First-principles data

CoNb3Se8 (P2/m) by r2SCAN+rVV10 -> formation energy -0.76 eV/atom
CsYZnS3 (Cmcm) by r2SCAN+rVV10 -> formation energy -1.79 eV/atom
K3Sb2Cl9 (Pnma) by r2SCAN+rVV10 -> formation energy -1.62 eV/atom
Rb2LaIO6 (R-3m) by r²SCAN -> formation energy -1.77 eV/atom
Ag16AuIn15Te24Se8 (P1) by r2SCAN+rVV10 -> formation energy -0.33 eV/atom
paraelectric BaAl2O4 by r²SCAN -> formation energy -3.32 eV/atom [measured: BaAl2O4 (P63): formation enthalpy = -2327.6 kJ/mol (298 K)]
K2Cu2ThTe4 (C2/m) by r²SCAN -> formation energy -1.02 eV/atom
Zr5Mn (Cmmm) by r²SCAN -> formation energy 0.07 eV/atom